ωB97X-D3(BJ) gives gaseous SnMe3(acac) (name: (acetylacetonato)trimethyltin) a smallest ∠(C–Sn–O) of 79 °, a maximum C-Sn-O angle of 164 ° and a bond angle ∠(O–Sn–O) of 76 °.

ωB97X-D3(BJ) predicts that gaseous SnMe3(OAc) (name: (acetato)trimethyltin) has a smallest ∠(C–Sn–O) of 82 °, a maximum C-Sn-O angle of 149 ° and a bond angle ∠(O–Sn–O) of 52 °.

ωB97X-D3(BJ) predicts that gaseous SnMe3(OAc)⁺ (doublet, cation of: (acetato)trimethyltin) has a smallest ∠(C–Sn–O) of 80 °, a maximum C-Sn-O angle of 141 ° and a bond angle ∠(O–Sn–O) of 61 °.